DFT results

| Crystal | Space group | Method | Result |
|---|---|---|---|
| ferroelectric LiNbO3 | R3c | r²SCAN | average on-site force constant of Li 48 N/m; average on-site force constant of Nb 511 N/m; average on-site force constant of O 216 N/m |
| CrMgF5 | C2/c, no. 15 | r²SCAN+U and HSE06 | ε∞ 2.18; ε_ion 9.24; optical index n 1.48; birefringence 0.017; sub-bandgap reflectance 0.037; electronic part of the polarisability (αel) 5.64 Å³ per formula unit |